DFT results

Ca3Al2GaSi2NbO14 (space group C2); r²SCAN+D3(BJ) (remark: doubtful: it includes the strain energy of another functional's geometry); mixing energy relative to Ca3Al3Si2NbO14 and Ca3Ga3Si2NbO14 in the P321 structure 0.400 meV per atom